Computed values

Formula  Space group  System  Functional  Remark  Result
GaPd2La  No. 62  DFT structure at the r2SCAN level, a axis longest and c shortest  PBEsol  -  ballistic-limit conductance per cross-sectional area, current crossing the (111) plane 0.303 ×10¹⁵ S/m²
L12 InMg3  No. 221  -  PBEsol  not checked against measurements  ballistic-limit conductance per cross-sectional area, current crossing the (001) plane 0.818 ×10¹⁵ S/m²; ballistic-limit conductance per cross-sectional area, current crossing the (110) plane 0.838 ×10¹⁵ S/m²; ballistic-limit conductance per cross-sectional area, current crossing the (111) plane 0.829 ×10¹⁵ S/m²; orientation-averaged ballistic conductance per unit area 0.831 ×10¹⁵ S/m²
Pd4Sc5Si6  No. 71  structure optimized with r2SCAN, axes chosen so that c > b > a  HSE06  -  ballistic-limit conductance per cross-sectional area, current crossing the (111) plane 0.239 ×10¹⁵ S/m²
V2CAs MAX phase  -  r²SCAN geometry  HSE06  -  ballistic-limit conductance per cross-sectional area, current crossing the (0001) plane 0.722 ×10¹⁵ S/m²; ballistic-limit conductance per cross-sectional area, current crossing the (10-10) plane 0.542 ×10¹⁵ S/m²; ballistic-limit conductance per cross-sectional area, current crossing the (11-20) plane 0.535 ×10¹⁵ S/m²; ballistic-limit conductance per cross-sectional area, current crossing the (10-11) plane 0.548 ×10¹⁵ S/m²
ZnNi2Ge  No. 225  r²SCAN geometry  PBEsol  -  ballistic-limit conductance per cross-sectional area, current crossing the (001) plane 1.06 ×10¹⁵ S/m²; ballistic-limit conductance per cross-sectional area, current crossing the (110) plane 1.04 ×10¹⁵ S/m²; ballistic-limit conductance per cross-sectional area, current crossing the (111) plane 1.05 ×10¹⁵ S/m²
β-LiAl  Fd-3m  r2SCAN structure  r2SCAN  -  ballistic-limit conductance per cross-sectional area, current crossing the (001) plane 0.177 ×10¹⁵ S/m²; ballistic-limit conductance per cross-sectional area, current crossing the (110) plane 0.178 ×10¹⁵ S/m²; ballistic-limit conductance per cross-sectional area, current crossing the (111) plane 0.175 ×10¹⁵ S/m²
CoZr6As2  No. 189  r²SCAN geometry  HSE06  -  ballistic-limit conductance per cross-sectional area, current crossing the (0001) plane 0.764 ×10¹⁵ S/m²; ballistic-limit conductance per cross-sectional area, current crossing the (10-10) plane 0.235 ×10¹⁵ S/m²; ballistic-limit conductance per cross-sectional area, current crossing the (11-20) plane 0.236 ×10¹⁵ S/m²; ballistic-limit conductance per cross-sectional area, current crossing the (10-11) plane 0.685 ×10¹⁵ S/m²
In2PtBa  No. 63  r²SCAN geometry, a < c < b setting  r2SCAN  -  ballistic-limit conductance per cross-sectional area, current crossing the (111) plane 0.340 ×10¹⁵ S/m²